* reaction Rh(C2H4)2(Cp)* → Rh(C2H4)2* + (Cp)* on Rh(211) precovered with 7.3 CO per nm², surface cell area 1.78 nm²: harmonic transition-state theory on r2SCAN+rVV10//rev-vdW-DF2 (remark: the same calculation in rev-vdW-DF2 missed its lab check on clean surfaces' barriers; an adsorbate's ring lies on the surface, and has nearly left its metal; an adsorbed state may be short-lived; only an estimate, as no saddle converged; the slab's lower magnetic state isn't used; may be too fast, as any rise to the separated fragments isn't counted) base-10 logarithm of the forward reaction rate constant in s⁻¹ at 200 °C 13.0, base-10 logarithm of the forward reaction rate constant in s⁻¹ at 300 °C 13.1, base-10 logarithm of the forward reaction rate constant in s⁻¹ at 400 °C 13.1
* the reaction CH3OH* → CH2OH* + H* on Ru(0001) precovered with 0.6 cymene per nm², 1.59 nm² cell, cymene: p-cymene: harmonic transition-state theory on r2SCAN+rVV10//rev-vdW-DF2 (remark: the same calculation in rev-vdW-DF2 missed its lab check on clean surfaces' barriers) base-10 logarithm of the forward reaction rate constant in s⁻¹ at 200 °C 6.5, base-10 logarithm of the forward reaction rate constant in s⁻¹ at 300 °C 7.5, base-10 logarithm of the forward reaction rate constant in s⁻¹ at 400 °C 8.2, log₁₀(k_−1/s⁻¹), reverse step, per site with θ = 1 for each reacting adsorbate, T = 300 °C 4.4
* surface reaction between adsorbed Ir(acac)3 and O yielding Ir(acac)2* and CH3C(O)2CHC(CH3)O* at Ir(100), acac: acetylacetonate: harmonic transition-state theory on optB88-vdW//rev-vdW-DF2 (remark: the same calculation in rev-vdW-DF2 missed its lab check on barriers; the saddle is only one stage's, and another may be higher; DFT didn't follow the whole path) log10 of the forward rate coefficient in s⁻¹ per surface site at 200 °C, for unit coverages of the reactants -2.2, log10 of the forward rate coefficient in s⁻¹ per surface site at 300 °C, for unit coverages of the reactants 0.5, log10 of the forward rate coefficient in s⁻¹ per surface site at 400 °C, for unit coverages of the reactants 2.5, log₁₀(k_−1/s⁻¹), reverse step, per site with θ = 1 for each reacting adsorbate, T = 300 °C -13.7
* the reaction Mo(CH2CHCH2)4* + O* → Mo(CH2CHCH2)3(CH2CHCH)* + OH* on Mo(110) precovered with 9.1 O per nm², 1.75 nm² cell: harmonic transition-state theory on r2SCAN+rVV10//rev-vdW-DF2 (remark: the same calculation in rev-vdW-DF2 missed its lab check on clean surfaces' barriers; may be too fast, as any rise to the separated fragments isn't counted) log10 of the forward rate coefficient in s⁻¹ per surface site at 200 °C, for unit coverages of the reactants -0.6, log10 of the forward rate coefficient in s⁻¹ per surface site at 300 °C, for unit coverages of the reactants 1.8, log10 of the forward rate coefficient in s⁻¹ per surface site at 400 °C, for unit coverages of the reactants 3.5